a shorted capacitor of tetragonal (P4mm) BaTiO3 (001) between RuO2-ended SrRuO3(001) electrodes (9 cation planes thick, ending in BaO, cubic perovskite SrRuO3 strained to fit the film, abrupt single-domain model, polarity named as it started, planes counted from the interface that the polarization points away from) was studied in r2SCAN+rVV10 (remark: not checked against measurements; the film lost most of its polarization as it relaxed), where its out-of-plane polar shift between the cation and anion sublattices at cation layer 7 equals 0.01 Å, its out-of-plane polar shift between the cation and anion sublattices at cation layer 8 equals 0.00 Å and its out-of-plane polar shift between the cation and anion sublattices at cation layer 9 equals 0.04 Å. Within r2SCAN+rVV10, tetragonal (P4mm) BaTiO3(001) sandwiched between short-circuited Pd(001) electrodes (16 cation planes thick, ending in TiO2 below and BaO above, fcc Pd strained to fit the film, abrupt single-domain model, polarized toward the top interface, planes counted from the interface that the polarization points away from) (remark: not checked against measurements) is found to have an out-of-plane polar shift between the cation and anion sublattices at cation layer 7 of 0.15 Å, an out-of-plane polar shift between the cation and anion sublattices at cation layer 8 of 0.13 Å, an out-of-plane polar shift between the cation and anion sublattices at cation layer 9 of 0.15 Å, an out-of-plane polar shift between the cation and anion sublattices at cation layer 10 of 0.13 Å, an out-of-plane polar shift between the cation and anion sublattices at cation layer 11 of 0.15 Å and an out-of-plane polar shift between the cation and anion sublattices at cation layer 12 of 0.13 Å. Within r2SCAN+rVV10, a shorted capacitor of wurtzite AlN (0001) between O-ended IrO2(101) electrodes (8 cation planes thick, rutile IrO2 strained to fit the film, single domain, polarized from bottom to top, with one N moved from the film's outermost layer into the electrode at the top interface, one per 50 Å², neutral cell, planes counted from the interface that the polarization points away from) (remark: not checked against measurements; an electrode reconstructed; the vacancy moved or changed its form; the defect is spread over several sites) is found to have an out-of-plane polar shift between the cation and anion sublattices at cation layer 7 of 0.55 Å and an out-of-plane polar shift between the cation and anion sublattices at cation layer 8 of 0.74 Å. Within r2SCAN+rVV10, (0001)-oriented wurtzite-type Ga0.67Sc0.33N between N-terminated MoN(0001) electrodes at zero bias (8 cation planes thick, ordered alloy with zigzag chains of the rarer cation, NiAs-type MoN strained to fit the film, abrupt single-domain model, planes counted from the interface that the polarization points away from) (remark: not checked against measurements; an electrode reconstructed) is found to have an out-of-plane polar shift between the cation and anion sublattices at cation layer 7 of 0.57 Å and an out-of-plane polar shift between the cation and anion sublattices at cation layer 8 of 0.63 Å. a wurtzite Al0.67Sc0.33N(0001) film sandwiched between C-terminated TiC(111) electrodes under short-circuit conditions (8 cation planes thick, ordered alloy with zigzag chains of the rarer cation, rock-salt TiC strained to fit the film, single domain, planes counted from the interface that the polarization points away from) was studied in r2SCAN+rVV10 (remark: not checked against measurements; the electrode is strained by up to 7.1%; an electrode reconstructed; an interface reacted), where its out-of-plane polar shift between the cation and anion sublattices at cation layer 7 equals 0.43 Å and its out-of-plane polar shift between the cation and anion sublattices at cation layer 8 equals 0.47 Å. a SrIrO3/t-PbTiO3 (P4mm)/SrIrO3 (001) junction with IrO2-terminated electrodes at zero bias (short circuit) (17 cation planes thick, ending in PbO, cubic perovskite SrIrO3 strained to fit the film, abrupt single-domain model, planes counted from the interface that the polarization points away from) was studied in r2SCAN+rVV10 (remark: not checked against measurements), where its out-of-plane polar shift between the cation and anion sublattices at cation layer 7 equals 0.36 Å, its out-of-plane polar shift between the cation and anion sublattices at cation layer 8 equals 0.28 Å, its out-of-plane polar shift between the cation and anion sublattices at cation layer 9 equals 0.36 Å, its out-of-plane polar shift between the cation and anion sublattices at cation layer 10 equals 0.28 Å, its out-of-plane polar shift between the cation and anion sublattices at cation layer 11 equals 0.36 Å and its out-of-plane polar shift between the cation and anion sublattices at cation layer 12 equals 0.28 Å. Within r2SCAN+rVV10, a parallel-plate capacitor of wurtzite-type AlN(0001) with both W(110) plates grounded (10 cation planes thick, bcc W strained to fit the film, abrupt single-domain model, planes counted from the interface that the polarization points away from) (remark: not checked against measurements) is found to have an out-of-plane polar shift between the cation and anion sublattices at cation layer 7 of 0.60 Å, an out-of-plane polar shift between the cation and anion sublattices at cation layer 8 of 0.60 Å, an out-of-plane polar shift between the cation and anion sublattices at cation layer 9 of 0.60 Å and an out-of-plane polar shift between the cation and anion sublattices at cation layer 10 of 0.64 Å. Within r2SCAN+rVV10, a wurtzite AlN(0001) film sandwiched between O-terminated RuO2(101) electrodes under short-circuit conditions (8 cation planes thick, rutile RuO2 strained to fit the film, single domain, planes counted from the interface that the polarization points away from) (remark: not checked against measurements; an electrode reconstructed; an interface reacted) is found to have an out-of-plane polar shift between the cation and anion sublattices at cation layer 7 of 0.57 Å and an out-of-plane polar shift between the cation and anion sublattices at cation layer 8 of 0.57 Å. Within r2SCAN+rVV10, a metal–ferroelectric–metal stack (P4mm BaTiO3 (001) film, TiN (001) electrodes, short-circuited) (16 cation planes thick, ending in TiO2 below and BaO above, rock-salt TiN strained to fit the film, abrupt single-domain model, polarized away from the top interface, planes counted from the interface that the polarization points away from) (remark: not checked against measurements; the electrode is strained by up to 6.1%) is found to have an out-of-plane polar shift between the cation and anion sublattices at cation layer 7 of 0.14 Å, an out-of-plane polar shift between the cation and anion sublattices at cation layer 8 of 0.15 Å, an out-of-plane polar shift between the cation and anion sublattices at cation layer 9 of 0.12 Å, an out-of-plane polar shift between the cation and anion sublattices at cation layer 10 of 0.13 Å, an out-of-plane polar shift between the cation and anion sublattices at cation layer 11 of 0.10 Å and an out-of-plane polar shift between the cation and anion sublattices at cation layer 12 of 0.11 Å. tetragonal (P4mm) BaTiO3(001) sandwiched between short-circuited Au(001) electrodes (16 cation planes thick, ending in TiO2 below and BaO above, fcc Au strained to fit the film, abrupt single-domain model, polarized toward the top interface, planes counted from the interface that the polarization points away from) was studied in r2SCAN+rVV10 (remark: not checked against measurements), where its out-of-plane polar shift between the cation and anion sublattices at cation layer 7 equals 0.15 Å, its out-of-plane polar shift between the cation and anion sublattices at cation layer 8 equals 0.13 Å, its out-of-plane polar shift between the cation and anion sublattices at cation layer 9 equals 0.15 Å, its out-of-plane polar shift between the cation and anion sublattices at cation layer 10 equals 0.13 Å, its out-of-plane polar shift between the cation and anion sublattices at cation layer 11 equals 0.15 Å and its out-of-plane polar shift between the cation and anion sublattices at cation layer 12 equals 0.13 Å. tetragonal (P4mm) PbTiO3(001) sandwiched between short-circuited Pt(001) electrodes (17 cation planes thick, ending in TiO2, at -1% biaxial strain, fcc Pt strained to fit the film, abrupt single-domain model, planes counted from the interface that the polarization points away from) was studied in r2SCAN+rVV10 (remark: not checked against measurements), where its out-of-plane polar shift between the cation and anion sublattices at cation layer 7 equals 0.40 Å, its out-of-plane polar shift between the cation and anion sublattices at cation layer 8 equals 0.55 Å, its out-of-plane polar shift between the cation and anion sublattices at cation layer 9 equals 0.39 Å, its out-of-plane polar shift between the cation and anion sublattices at cation layer 10 equals 0.55 Å, its out-of-plane polar shift between the cation and anion sublattices at cation layer 11 equals 0.39 Å and its out-of-plane polar shift between the cation and anion sublattices at cation layer 12 equals 0.55 Å. Within r2SCAN+rVV10, wurtzite Al0.67Sc0.33N(0001) sandwiched between short-circuited Hf(0001) electrodes (8 cation planes thick, ordered alloy with zigzag chains of the rarer cation, hcp Hf strained to fit the film, single domain, planes counted from the interface that the polarization points away from) (remark: not checked against measurements; an interface reacted) is found to have an out-of-plane polar shift between the cation and anion sublattices at cation layer 7 of 0.53 Å and an out-of-plane polar shift between the cation and anion sublattices at cation layer 8 of -0.82 Å.